Task: estimate the PBEsol ΔSCF on r2SCAN+rVV10 geometries result for an N atom (in C12H31MoN4; bonded to 2 C and Mo) of reacted Mo(NtBu)2(NMe2)2 (turned into C12H31MoN4 (with H from the slab, on O)) on amorphous SiO2 surface at a coverage of 4.1 OH per nm² (coverage 0.34 × 10¹⁴ cm⁻²) (remark: not checked against measurements; one small patch, and a learned potential made the glass; the surface is metastable, as it has a lower form; other products may be lower).
Answer: core-level N 1s binding-energy shift (relative to N bonded to 2 C and Mo in gaseous Mo(NtBu)2(NMe2)2) -0.04 eV